Computed values

[ωB97M-V//r²SCAN+rVV10 with a CCSD(T) cluster correction] non-crystalline SiO2 with 4.1 surface OH per nm², reaction O-H* + SiHCl3 → O-SiHCl2* + HCl (first ligand exchange), surface supercell of 1.45 nm² (remark: r2SCAN+rVV10 missed its lab check on barriers; one patch of a glass that a learned potential made): activation energy from the adsorbed state = 1.10 eV, transition state energy with respect to the isolated reactants = 0.44 eV, Ea,rev (from adsorbed products) = 1.11 eV, overall kinetic barrier for reaction and desorption (largest cumulative climb between any state and a later one) = 1.10 eV